Simulation summary

When Cd₃ZnTe₄ in I4̄2m, No. 121 is calculated with HSE06 + SOC, the undoped conductivity over relaxation time (a, 900 K) is 0.00057 ×10¹⁸ per Ω m s and the undoped conductivity over relaxation time (c, 900 K) is 0.00057 ×10¹⁸ per Ω m s.

When YNbPd₂Sn₂ in Pmn2₁, No. 31 is calculated with r²SCAN + SOC (remark: The undoped crystal's own electrons and holes change the coefficient by 10 μV/K or more up to 10¹⁹ per cm³ at 600 K and up to 10²⁰ at 900 K, and the second set's often at heavier doping and lower temperature too. Those values, of which some even have their sign reversed, hang on the gap, and on giving electrons and holes the same relaxation time. HSE06 gives these bands a gap of 0.54 eV), the undoped conductivity over relaxation time (a, 300 K) is 0.00047 ×10¹⁸ per Ω m s, the undoped conductivity over relaxation time (a, 600 K) is 0.12 ×10¹⁸ per Ω m s, the undoped conductivity over relaxation time (a, 900 K) is 0.95 ×10¹⁸ per Ω m s, the undoped conductivity over relaxation time (b, 300 K) is 0.00051 ×10¹⁸ per Ω m s, the undoped conductivity over relaxation time (b, 600 K) is 0.072 ×10¹⁸ per Ω m s and the undoped conductivity over relaxation time (b, 900 K) is 0.46 ×10¹⁸ per Ω m s.

We ran r²SCAN + SOC on K₂Pt in Fm3̄m, No. 225 (remark: The undoped crystal's own electrons and holes change the coefficient by 10 μV/K or more up to 10¹⁸ per cm³ at 600 K and up to 10²⁰ at 900 K, and the second set's often at heavier doping and lower temperature too. Those values, of which some even have their sign reversed, hang on the gap, and on giving electrons and holes the same relaxation time. HSE06 gives these bands a gap of 1.79 eV; The holes are so heavy that they may hop rather than move in bands, which the calculation assumes) and found that its undoped conductivity over relaxation time (900 K) is 0.057 ×10¹⁸ per Ω m s.

When 2H-MoS₂ is calculated with HSE06 + SOC, the undoped conductivity over relaxation time (a, 900 K) is 0.0018 ×10¹⁸ per Ω m s and the undoped conductivity over relaxation time (c, 900 K) is 0.00096 ×10¹⁸ per Ω m s.